{"formula": "H/Si0.5Ge0.5(100)-(2×1) at a coverage of one H on each dimer atom", "case": "etch step (*Ge)(*Si)(*SiH)GeH + H(g) → (*Ge)(*SiH)GeH2 + *Si• (H• breaking the Ge-Si back bond, from the Ge side), at a site with one Ge that starts bonded to H at 1.54, Si at 2.40, Si at 2.46 and Ge at 2.44 Å, whose 2.40 Å bond breaks, 1.22 nm² cell", "xc": "r2SCAN+rVV10", "remark": "one random arrangement of the alloy", "change in the cell's outward dipole (with the products adsorbed, from the surface before the step) [e Å]": -0.03}